1. amorphous In-Zn oxide (In:Zn = 1:5), Zn atom (neighbours O at 1.94, 1.95 and 1.95 Å; nearest metal Zn at 2.81 Å; 2.3 Å from the defect) at an O vacancy (charge +1; the missing O was bonded to 4 Zn; nearest metals Zn at 1.8 Å, Zn at 2.1 Å, Zn at 2.3 Å, Zn at 2.6 Å and Zn at 3.6 Å): HSE06 on r2SCAN geometries (remark: a learned potential made the glass; it may ionize in a larger cell; this form is never the stable one in HSE06) atomic s spin population ρs in the PAW sphere 0.032 electrons, p component of the local spin magnetization in the PAW sphere 0.036 electrons, d contribution to the atomic spin moment inside the PAW sphere 0.005 electrons
2. hexagonal TaN (space group P-6m2), Ag dissolved, element-rich limits at μi = μi(pure element) or where a vacancy formation energy reaches zero, other compounds neglected: optB86b-vdW on r2SCAN geometries (remark: the same calculation in r2SCAN missed its lab check; may not be converged with the cell's size; this route is in doubt) equilibrium activation energy Q for diffusion via N vacancies in the Ta-rich limit, measured from its lowest-energy site 9.52 eV, equilibrium activation energy for diffusion by the N vacancy mechanism, relative to its most stable site (N-rich limit) 17.53 eV
3. 3C-SiC (space group F-43m), Hf on Si's site, neutral: PBEsol (partly with r2SCAN force constants) + T-matrix and Boltzmann transport (remark: the same calculation in r2SCAN missed its lab check; from a small supercell, whose images affect the defect strongly) n_defect for a 10% reduction in κL at room temperature 1.4e+18 per cm³, n_defect for a 50% reduction in κL at room temperature 3.6e+19 per cm³
4. Si2Cl6 adsorbed on the Ir(111)(2×2)-O surface with O in fcc hollows at 1/4 ML, coverage 0.98 per nm², reacted: split into SiCl2 (on Ir and O), SiOCl3 (with O from the surface, on Ir) and Cl (on Ir), 1 Si-Si and 1 Si-Cl bonds opened: r2SCAN+rVV10 (remark: not checked against measurements; other products may be lower) reactive adsorption energy relative to the gas-phase molecule (negative = exothermic) -4.95 eV